Simulation summary

Task: estimate the r²SCAN result for Rb4P2Se6·4H2O (Pnnm).
Answer: dNN(H–O) 0.97 Å, dNN(P–Se) 2.18 Å and dNN(Rb–O) 2.92 Å

Task: estimate the r²SCAN result for Ta2FeCoRh2Zn2 (P-4m2).
Answer: dNN(Ta–Fe) 2.61 Å, dNN(Ta–Rh) 2.61 Å, dNN(Co–Zn) 2.62 Å and dNN(Rh–Zn) 2.62 Å

Q: What does r²SCAN give for Sc2ZrGaN (P4/mmm)?
A: The dNN(Sc–N) is 2.18 Å, the dNN(Zr–N) is 2.22 Å and the dNN(Zr–Ga) is 3.08 Å.

Task: estimate the r²SCAN result for CdScO(AsO4) (C2/c).
Answer: dNN(As–O) 1.69 Å, dNN(Sc–O) 2.00 Å and dNN(Cd–O) 2.09 Å

Q: What does r²SCAN give for In5Sn (C2/m)?
A: The nearest-neighbour In–In distance is 3.06 Å and the dNN(In–Sn) is 3.07 Å.

Q: What does r2SCAN+rVV10 give for Ca5GeBr12 (C2/m)?
A: The dNN(Ge–Br) is 2.83 Å and the dNN(Ca–Br) is 2.88 Å.

Task: estimate the r²SCAN result for germania (Fddd).
Answer: dNN(Ge–O) 1.72 Å

Q: What does r²SCAN give for Na2RaSn intermetallic (Pmmn)?
A: The nearest-neighbour Na–Na distance is 3.19 Å, the dNN(Na–Sn) is 3.27 Å and the dNN(Ra–Sn) is 3.74 Å.

Q: What does r2SCAN+U give for the lithium barium chromium fluoride LiBaCrF6 (P21/c)?
A: The dNN(Li–F) is 1.82 Å, the dNN(Cr–F) is 1.89 Å and the dNN(Ba–F) is 2.61 Å.

Task: estimate the r²SCAN result for Mo2FeNi3 intermetallic (P63/mmc).
Answer: nearest-neighbour Ni–Ni distance 2.32 Å, dNN(Fe–Ni) 2.35 Å and nearest-neighbour Mo–Mo distance 2.71 Å

Task: estimate the r2SCAN+rVV10 result for the silver neptunium bromide AgNpBr4 (P2/m).
Answer: dNN(Ag–Br) 2.86 Å and dNN(Np–Br) 2.87 Å

Task: estimate the r²SCAN result for Pd4Au3Al2 intermetallic (C2/m).
Answer: dNN(Pd–Al) 2.55 Å, dNN(Pd–Au) 2.71 Å and nearest-neighbour Au–Au distance 2.74 Å

Q: What does r²SCAN give for the lanthanum iridium fluoride LaIrF6 (Fm-3m)?
A: The dNN(Ir–F) is 2.00 Å and the dNN(La–F) is 2.32 Å.

Task: estimate the r²SCAN result for the potassium sodium mercury fluoride K3Na2HgF9 (P-3m1).
Answer: dNN(Hg–F) 2.08 Å, dNN(Na–F) 2.16 Å and dNN(K–F) 2.62 Å

Q: What does r²SCAN give for Fr2RbZnF6 (Fm-3m)?
A: The dNN(Zn–F) is 1.95 Å, the dNN(Rb–F) is 2.68 Å and the dNN(Fr–F) is 3.29 Å.

Task: estimate the r²SCAN result for PdAu5Zn6 intermetallic (Immm).
Answer: dNN(Pd–Zn) 2.66 Å and dNN(Au–Zn) 2.68 Å

Task: estimate the r²SCAN result for CaSc3Al8 intermetallic (P3m1).
Answer: nearest-neighbour Al–Al distance 2.63 Å, dNN(Sc–Al) 3.13 Å and dNN(Ca–Al) 3.17 Å

Task: estimate the r²SCAN result for potassium lead copper nitrite (Fmmm).
Answer: dNN(N–O) 1.24 Å, dNN(Cu–N) 2.03 Å, dNN(Pb–O) 2.75 Å and dNN(K–O) 3.05 Å

Q: What does r²SCAN give for the strontium gold gallium silicide Sr2Au3Ga4Si (P-4m2)?
A: The dNN(Au–Ga) is 2.57 Å, the dNN(Ga–Si) is 2.62 Å and the dNN(Sr–Ga) is 3.36 Å.

Q: What does r²SCAN give for the yttrium platinum germanide Y3Pt4Ge2 (C2/m)?
A: The dNN(Pt–Ge) is 2.48 Å and the dNN(Y–Pt) is 2.94 Å.

Q: What does r²SCAN give for YCuZn11 intermetallic (C2/m)?
A: The dNN(Cu–Zn) is 2.51 Å, the nearest-neighbour Zn–Zn distance is 2.52 Å and the dNN(Y–Zn) is 3.09 Å.

Q: What does r²SCAN give for Rb2Pt(CN)4 (Imma)?
A: The dNN(C–N) is 1.16 Å, the dNN(Pt–C) is 1.98 Å and the dNN(Rb–N) is 2.99 Å.

Task: estimate the r²SCAN result for the lutetium chromium hydride Lu2CrH6 (Fm-3m).
Answer: dNN(Cr–H) 1.70 Å and dNN(Lu–H) 2.40 Å

Task: estimate the r2SCAN+U result for TlFeF3 (Cmmm).
Answer: dNN(Fe–F) 2.07 Å and dNN(Tl–F) 2.88 Å